First-principles data

Calculations on CrTaN2 [P4/mmm] (no spin) with DFT-PBEsol yield a density of states within about 0.4 eV of the Fermi level of 1.018 states/eV per atom.
Calculations on WMo2N3 [P-6m2] with DFT-PBEsol yield a density of states within about 0.4 eV of the Fermi level of 0.453 states/eV per atom and an energy relative to the P-3m1 order of 1.931 meV/atom.
With AM05, we obtain for TaReS2Se2 [P3m1] a density of states within about 0.4 eV of the Fermi level of 0.658 states/eV per atom and a largest spin moment on one atom of 0.018 μB.
With DFT (LDA), we obtain for NbSi3C2Ge2 [P3m1] (at 2 GPa) a density of states within about 0.4 eV of the Fermi level of 0.375 states/eV per atom.